Computed values

zirconium silicate (I41/amd), substitutional Hf on the Zr site (Hf(Zr)) by DD-RSH-CAM (remark: this charge state isn't settled) => nearest-neighbour Hf–O distance, charge state +2 2.02 Å, magnitude of the Hf displacement from its lattice site for defect charge +2 0.24 Å, nearest-neighbour Hf–O distance, charge state +1 2.09 Å, magnitude of the Hf displacement from its lattice site for defect charge +1 0.10 Å, nearest-neighbour Hf–O distance, charge state 0 2.14 Å, magnitude of the Hf displacement from its lattice site for defect charge 0 0.00 Å
a-Si3N4 with an areal density of 4.3 per nm² for NH2 and 4.3 per nm² for NH, reaction Ru(tmm)(CO)3 → RuC7H6O3(NH2)* (in which the surface's Si-N bond parts, with what it took from the surface in brackets; Ru(tmm)(CO)3 = tricarbonyl(trimethylenemethane)ruthenium), 1.16 nm² supercell by r2SCAN+rVV10 (remark: this method missed its lab check on barriers; its edge-sharing tetrahedra may be unusually reactive; one patch of a glass that a learned potential made; the slab has a lower form) => activation energy from the adsorbed state 1.64 eV, TS energy relative to separated reactants 0.96 eV